Hf2Pd9Sn [P4/mmm, No. 123], Au atom occupying a Pd lattice site (Au_{Pd}) (site 1 of 4), 1 in 18; r2SCAN+SOC; ΔE_sub: 0.76 eV
rock salt strontium monoxide [Fm-3m, No. 225], Bi atom occupying a Sr lattice site (Bi_{Sr}), 1 in 16; DFT (r2SCAN); ΔE_sub: 6.21 eV
RhCo2Al4 [R-3m]; HSE12; calculated bandgap energy: 0.00 eV
Rb2SnZn2Te4 [C2/m, No. 12]; DFT (PBEsol); aggregate shear-wave velocity V_S: 1.601 km s⁻¹; Θ_D (elastic): 165.1 K
Y2Sc3AlN6 [C2, No. 5], Zr atom occupying a Sc lattice site (Zr_{Sc}) (site 2 of 3), 1 in 12; DFT-LDA; calculated largest gap near E_F: 0.236 eV; calculated HOMO-LUMO gap: 0.000 eV
Ba4Ag2O [P21/m], neutral Ag vacancy (site 1 of 2), 28-atom cell, from the pure elements; DFT (PBEsol); energy of formation: 0.38 eV
Ga2Te3Se2 [C2/m, No. 12]; HSE06+D3(BJ) (remark: doubtful: the cell and its end members may not have kept one structure); energy of mixing ΔE_mix (reference states: Ga2Se5 and Ga2Te5, both in space group C2/m): -0.854 meV per atom
Pd2AgAuSb8 [I4/mmm, No. 139]; DFT (r2SCAN); formation enthalpy: -0.03 eV atom⁻¹
SrPt3Si2 [P63/mmc, No. 194]; SevenNet-0 (machine-learned potential); B_0: 122 GPa
Ti6CN [P-31c], neutral N-on-C antisite, 48-atom cell, from the pure elements; optPBE-vdW (remark: doubtful: it includes the strain energy of another functional's geometry); energy of formation: -2.30 eV
CaPtZnAl2 [I4mm, No. 107]; hybrid DFT (HSE06) (remark: doubtful: it includes the strain energy of another functional's geometry); formation enthalpy: -0.69 eV atom⁻¹
Bi4Ta2O11 [P-1, No. 2]; MVS; calculated largest gap near E_F: 3.361 eV; calculated HOMO-LUMO gap: 3.361 eV
La2Pd3InSn4 [P-4m2, No. 115], neutral Pd monovacancy (V_{Pd}) (5-fold site), 30-atom cell; BEEF-vdW; near-Fermi-level density of states (DOS, window half-width ≈ 0.4 eV): 0.486 states/eV per atom
GaAlS3 [Pnma, No. 62], (010) slab, 7.1 Å film; vdW-DF2; E_vac − E_VBM: 6.95 eV
HfPdZn4 [P4/mmm, No. 123]; BEEF-vdW; near-Fermi-level density of states (DOS, window half-width ≈ 0.4 eV): 0.459 states/eV per atom
TiTaAl2 [P4/mmm, No. 123], Ga atom occupying an Al lattice site (Ga_{Al}), 1 in 16; r2SCAN+SOC; near-Fermi-level density of states (DOS, window half-width ≈ 0.4 eV): 0.554 states/eV per atom